Relaxed structures from a DFT study of these cases:
- a bilayer of GaSe-type In2SeTe (Se-In-In-Te from the bottom) on GaSe-type In2SeTe (Te-In-In-Se from the bottom) in AbbA BccB stacking; sites lettered from the bottom, anions in capitals
- a bilayer of GaSe-type In2SeTe (Se-In-In-Te from the bottom) on GaSe-type In2SeTe (Te-In-In-Se from the bottom) midway between AbbA BccB and AbbA CaaC stacking; sites lettered from the bottom, anions in capitals
- a bilayer of GaSe-type In2SeTe (Se-In-In-Te from the bottom) on GaSe-type In2SeTe (Te-In-In-Se from the bottom) in AbbA AbbA stacking; sites lettered from the bottom, anions in capitals
- a bilayer of GaSe-type In2SeTe (Se-In-In-Te from the bottom) on GaSe-type In2SeTe (Te-In-In-Se from the bottom) sliding from AbbA BccB to AbbA CaaC stacking; sites lettered from the bottom, anions in capitals
- a bilayer of GaSe-type In2SeTe (Se-In-In-Te from the bottom) on GaSe-type In2SeTe (Te-In-In-Se from the bottom) with its upper layer shifted 1/6 of the cell's long diagonal from AbbA AbbA stacking; sites lettered from the bottom, anions in capitals
- a bilayer of GaSe-type In2SeTe (Se-In-In-Te from the bottom) on GaSe-type In2SeTe (Te-In-In-Se from the bottom) with its upper layer shifted 5/12 of the cell's long diagonal from AbbA AbbA stacking; sites lettered from the bottom, anions in capitals

They can include metastable forms, forms that only their symmetry keeps from distorting, and reference structures, such as a clean host or a free molecule. Many lattices were held, and may come from another functional.

A free-standing sheet (2 In, 1 Se and 1 Te atoms), relaxed in r2SCAN+rVV10 with the lattice free:
4
Lattice="3.5976 -2.0771 0 3.5976 2.0771 0 0 0 20" pbc="T T F"
Se 0 0 7.275
In 2.398 0 8.473
In 2.398 0 11.258
Te 0 0 12.725

A free-standing sheet (4 In, 2 Se and 2 Te atoms), relaxed in r2SCAN+rVV10:
8
Lattice="3.5976 -2.0771 0 3.5976 2.0771 0 0 0 29" pbc="T T F"
Te 0 0 7.087
In 2.398 0 8.554
In 2.398 0 11.338
Se 0 0 12.538
Se 0 0 16.462
In 2.398 0 17.662
In 2.398 0 20.446
Te 0 0 21.913

A free-standing sheet (4 In, 2 Se and 2 Te atoms), relaxed in r2SCAN+rVV10 with the layers' lateral shift held:
8
Lattice="3.5976 -2.0771 0 3.5976 2.0771 0 0 0 29" pbc="T T F"
Te 0.029 0 7.274
In 2.428 0 8.741
In 2.372 0 11.525
Se 7.164 0 12.723
Se 1.229 0 16.276
In 3.62 0 17.475
In 3.572 0 20.259
Te 1.173 0 21.726

A free-standing sheet (4 In, 2 Se and 2 Te atoms), relaxed in r2SCAN+rVV10:
8
Lattice="3.5976 -2.0771 0 3.5976 2.0771 0 0 0 29" pbc="T T F"
Te 0 0 7.533
In 2.398 0 9.001
In 2.398 0 11.785
Se 0 0 12.98
Se 2.398 0 16.02
In 4.797 0 17.215
In 4.797 0 19.999
Te 2.398 0 21.466

A free-standing sheet (4 In, 2 Se and 2 Te atoms), relaxed in r2SCAN+rVV10 with the layers' lateral shift held:
8
Lattice="3.5976 -2.0771 0 3.5976 2.0771 0 0 0 29" pbc="T T F"
Te 7.177 0 7.489
In 2.379 0 8.957
In 2.418 0 11.74
Se 0.018 0 12.936
Se 2.983 0 16.064
In 5.389 0 17.26
In 5.407 0 20.043
Te 3.009 0 21.511

A free-standing sheet (4 In, 2 Se and 2 Te atoms), relaxed in r2SCAN+rVV10 with the layers' lateral shift held:
8
Lattice="3.5976 -2.0771 0 3.5976 2.0771 0 0 0 29" pbc="T T F"
Te 7.19 0 7.449
In 2.393 0 8.917
In 2.407 0 11.701
Se 0.003 0 12.898
Se 3.6 0 16.102
In 6.004 0 17.299
In 5.99 0 20.083
Te 3.593 0 21.551

A free-standing sheet (2 In, 1 Se and 1 Te atoms), relaxed in r2SCAN+rVV10:
4
Lattice="3.5976 -2.0771 0 3.5976 2.0771 0 0 0 29" pbc="T T F"
Se 0 0 11.775
In 2.398 0 12.974
In 2.398 0 15.758
Te 0 0 17.225

A free-standing sheet (2 In, 1 Se and 1 Te atoms), relaxed in r2SCAN+rVV10:
4
Lattice="3.5724 -2.0771 0 3.5724 2.0771 0 0 0 20" pbc="T T F"
Se 7.141 0 7.267
In 2.383 0 8.474
In 2.387 0 11.257
Te 7.143 0 12.732

A free-standing sheet (2 In, 1 Se and 1 Te atoms), relaxed in r2SCAN+rVV10:
4
Lattice="3.6228 -2.0771 0 3.6228 2.0771 0 0 0 20" pbc="T T F"
Se 0.004 0 7.283
In 2.415 0 8.473
In 2.41 0 11.258
Te 0.002 0 12.717

A free-standing sheet (2 In, 1 Se and 1 Te atoms), relaxed in rev-vdW-DF2 with the lattice free:
4
Lattice="3.6227 -2.0915 0 3.6227 2.0915 0 0 0 20" pbc="T T F"
Se 0 0 7.247
In 2.415 0 8.466
In 2.415 0 11.268
Te 0 0 12.75

A free-standing sheet (4 In, 2 Se and 2 Te atoms), relaxed in rev-vdW-DF2:
8
Lattice="3.6227 -2.0915 0 3.6227 2.0915 0 0 0 29" pbc="T T F"
Te 0 0 7.08
In 2.415 0 8.563
In 2.415 0 11.365
Se 0 0 12.588
Se 0 0 16.412
In 2.415 0 17.635
In 2.415 0 20.437
Te 0 0 21.92

A free-standing sheet (4 In, 2 Se and 2 Te atoms), relaxed in rev-vdW-DF2 with the layers' lateral shift held:
8
Lattice="3.6227 -2.0915 0 3.6227 2.0915 0 0 0 29" pbc="T T F"
Te 0.034 0 7.274
In 2.45 0 8.757
In 2.384 0 11.558
Se 7.208 0 12.781
Se 1.243 0 16.219
In 3.648 0 17.441
In 3.592 0 20.243
Te 1.178 0 21.726

A free-standing sheet (4 In, 2 Se and 2 Te atoms), relaxed in rev-vdW-DF2:
8
Lattice="3.6227 -2.0915 0 3.6227 2.0915 0 0 0 29" pbc="T T F"
Te 0 0 7.536
In 2.415 0 9.019
In 2.415 0 11.822
Se 0 0 13.041
Se 2.415 0 15.961
In 4.83 0 17.178
In 4.83 0 19.981
Te 2.415 0 21.463

A free-standing sheet (4 In, 2 Se and 2 Te atoms), relaxed in rev-vdW-DF2 with the layers' lateral shift held:
8
Lattice="3.6227 -2.0915 0 3.6227 2.0915 0 0 0 29" pbc="T T F"
Te 7.224 0 7.481
In 2.393 0 8.964
In 2.437 0 11.766
Se 0.021 0 12.987
Se 3.003 0 16.014
In 5.426 0 17.234
In 5.446 0 20.036
Te 3.031 0 21.519

A free-standing sheet (4 In, 2 Se and 2 Te atoms), relaxed in rev-vdW-DF2 with the layers' lateral shift held:
8
Lattice="3.6227 -2.0915 0 3.6227 2.0915 0 0 0 29" pbc="T T F"
Te 7.237 0 7.45
In 2.407 0 8.932
In 2.426 0 11.734
Se 0.005 0 12.955
Se 3.628 0 16.045
In 6.049 0 17.266
In 6.029 0 20.068
Te 3.614 0 21.55

A free-standing sheet (2 In, 1 Se and 1 Te atoms), relaxed in rev-vdW-DF2:
4
Lattice="3.6227 -2.0915 0 3.6227 2.0915 0 0 0 29" pbc="T T F"
Se 0 0 11.749
In 2.415 0 12.968
In 2.415 0 15.769
Te 0 0 17.251

A free-standing sheet (2 In, 1 Se and 1 Te atoms), relaxed in rev-vdW-DF2:
4
Lattice="3.5973 -2.0915 0 3.5973 2.0915 0 0 0 20" pbc="T T F"
Se 7.19 0 7.241
In 2.399 0 8.468
In 2.403 0 11.269
Te 7.193 0 12.759

A free-standing sheet (2 In, 1 Se and 1 Te atoms), relaxed in rev-vdW-DF2:
4
Lattice="3.648 -2.0915 0 3.648 2.0915 0 0 0 20" pbc="T T F"
Se 0.004 0 7.257
In 2.432 0 8.467
In 2.427 0 11.27
Te 0.002 0 12.744

A free-standing sheet (2 In, 1 Se and 1 Te atoms), relaxed in optB86b-vdW with the lattice free:
4
Lattice="3.6107 -2.0846 0 3.6107 2.0846 0 0 0 20" pbc="T T F"
Se 0 0 7.245
In 2.407 0 8.47
In 2.407 0 11.264
Te 0 0 12.752

A free-standing sheet (4 In, 2 Se and 2 Te atoms), relaxed in optB86b-vdW:
8
Lattice="3.6107 -2.0846 0 3.6107 2.0846 0 0 0 29" pbc="T T F"
Te 0 0 7.084
In 2.407 0 8.572
In 2.407 0 11.367
Se 0 0 12.596
Se 0 0 16.404
In 2.407 0 17.633
In 2.407 0 20.428
Te 0 0 21.916

A free-standing sheet (4 In, 2 Se and 2 Te atoms), relaxed in optB86b-vdW with the layers' lateral shift held:
8
Lattice="3.6107 -2.0846 0 3.6107 2.0846 0 0 0 29" pbc="T T F"
Te 0.036 0 7.273
In 2.444 0 8.76
In 2.373 0 11.556
Se 7.181 0 12.783
Se 1.24 0 16.217
In 3.638 0 17.444
In 3.578 0 20.24
Te 1.172 0 21.727

A free-standing sheet (4 In, 2 Se and 2 Te atoms), relaxed in optB86b-vdW:
8
Lattice="3.6107 -2.0846 0 3.6107 2.0846 0 0 0 29" pbc="T T F"
Te 0 0 7.532
In 2.407 0 9.02
In 2.407 0 11.817
Se 0 0 13.041
Se 2.407 0 15.96
In 4.814 0 17.183
In 4.814 0 19.979
Te 2.407 0 21.467

A free-standing sheet (4 In, 2 Se and 2 Te atoms), relaxed in optB86b-vdW with the layers' lateral shift held:
8
Lattice="3.6107 -2.0846 0 3.6107 2.0846 0 0 0 29" pbc="T T F"
Te 7.2 0 7.48
In 2.385 0 8.967
In 2.429 0 11.764
Se 0.021 0 12.989
Se 2.992 0 16.011
In 5.408 0 17.236
In 5.429 0 20.032
Te 3.021 0 21.52

A free-standing sheet (4 In, 2 Se and 2 Te atoms), relaxed in optB86b-vdW with the layers' lateral shift held:
8
Lattice="3.6107 -2.0846 0 3.6107 2.0846 0 0 0 29" pbc="T T F"
Te 7.214 0 7.445
In 2.399 0 8.933
In 2.418 0 11.729
Se 0.005 0 12.955
Se 3.615 0 16.045
In 6.029 0 17.271
In 6.01 0 20.067
Te 3.603 0 21.555

A free-standing sheet (2 In, 1 Se and 1 Te atoms), relaxed in optB86b-vdW:
4
Lattice="3.6107 -2.0846 0 3.6107 2.0846 0 0 0 29" pbc="T T F"
Se 0 0 11.747
In 2.407 0 12.971
In 2.407 0 15.766
Te 0 0 17.253

A free-standing sheet (2 In, 1 Se and 1 Te atoms), relaxed in optB86b-vdW:
4
Lattice="3.5854 -2.0846 0 3.5854 2.0846 0 0 0 20" pbc="T T F"
Se 7.167 0 7.239
In 2.391 0 8.472
In 2.395 0 11.266
Te 7.169 0 12.761

A free-standing sheet (2 In, 1 Se and 1 Te atoms), relaxed in optB86b-vdW:
4
Lattice="3.636 -2.0846 0 3.636 2.0846 0 0 0 20" pbc="T T F"
Se 0.004 0 7.254
In 2.423 0 8.471
In 2.419 0 11.267
Te 0.002 0 12.746

A free-standing sheet (2 In, 1 Se and 1 Te atoms), relaxed in LDA with the lattice free:
4
Lattice="3.5477 -2.0483 0 3.5477 2.0483 0 0 0 20" pbc="T T F"
Se 0 0 7.299
In 2.365 0 8.499
In 2.365 0 11.236
Te 0 0 12.698

A free-standing sheet (4 In, 2 Se and 2 Te atoms), relaxed in LDA:
8
Lattice="3.5477 -2.0483 0 3.5477 2.0483 0 0 0 28" pbc="T T F"
Te 0 0 6.728
In 2.365 0 8.19
In 2.365 0 10.928
Se 0 0 12.133
Se 0 0 15.867
In 2.365 0 17.072
In 2.365 0 19.81
Te 0 0 21.272

A free-standing sheet (4 In, 2 Se and 2 Te atoms), relaxed in LDA with the layers' lateral shift held:
8
Lattice="3.5477 -2.0483 0 3.5477 2.0483 0 0 0 28" pbc="T T F"
Te 0.023 0 6.906
In 2.388 0 8.368
In 2.345 0 11.106
Se 7.071 0 12.312
Se 1.205 0 15.688
In 3.563 0 16.894
In 3.529 0 19.633
Te 1.164 0 21.094

A free-standing sheet (4 In, 2 Se and 2 Te atoms), relaxed in LDA:
8
Lattice="3.5477 -2.0483 0 3.5477 2.0483 0 0 0 28" pbc="T T F"
Te 0 0 7.208
In 2.365 0 8.67
In 2.365 0 11.41
Se 0 0 12.614
Se 2.365 0 15.387
In 4.73 0 16.59
In 4.73 0 19.329
Te 2.365 0 20.791

A free-standing sheet (4 In, 2 Se and 2 Te atoms), relaxed in LDA with the layers' lateral shift held:
8
Lattice="3.5477 -2.0483 0 3.5477 2.0483 0 0 0 28" pbc="T T F"
Te 7.074 0 7.156
In 2.344 0 8.618
In 2.387 0 11.358
Se 0.021 0 12.562
Se 2.941 0 15.438
In 5.315 0 16.643
In 5.332 0 19.382
Te 2.967 0 20.844

A free-standing sheet (4 In, 2 Se and 2 Te atoms), relaxed in LDA with the layers' lateral shift held:
8
Lattice="3.5477 -2.0483 0 3.5477 2.0483 0 0 0 28" pbc="T T F"
Te 7.089 0 7.116
In 2.359 0 8.578
In 2.375 0 11.317
Se 0.003 0 12.522
Se 3.551 0 15.478
In 5.922 0 16.683
In 5.906 0 19.422
Te 3.542 0 20.884

A free-standing sheet (2 In, 1 Se and 1 Te atoms), relaxed in LDA:
4
Lattice="3.5477 -2.0483 0 3.5477 2.0483 0 0 0 28" pbc="T T F"
Se 0 0 11.3
In 2.365 0 12.5
In 2.365 0 15.238
Te 0 0 16.7

A free-standing sheet (2 In, 1 Se and 1 Te atoms), relaxed in LDA:
4
Lattice="3.5229 -2.0483 0 3.5229 2.0483 0 0 0 20" pbc="T T F"
Se 7.042 0 7.292
In 2.35 0 8.501
In 2.353 0 11.238
Te 7.043 0 12.707

A free-standing sheet (2 In, 1 Se and 1 Te atoms), relaxed in LDA:
4
Lattice="3.5726 -2.0483 0 3.5726 2.0483 0 0 0 20" pbc="T T F"
Se 0.004 0 7.308
In 2.381 0 8.5
In 2.377 0 11.238
Te 0.002 0 12.692

A free-standing sheet (4 In, 2 Se and 2 Te atoms), relaxed in r2SCAN+rVV10 with the layers' lateral shift held:
8
Lattice="3.5976 -2.0771 0 3.5976 2.0771 0 0 0 29" pbc="T T F"
Te 3.594 2.047 7.379
In 2.394 -0.031 8.846
In 2.404 0.027 11.63
Se 3.6 -2.043 12.827
Se 3.6 0.485 16.173
In 6.002 0.492 17.37
In 5.992 0.55 20.154
Te 3.594 0.55 21.621
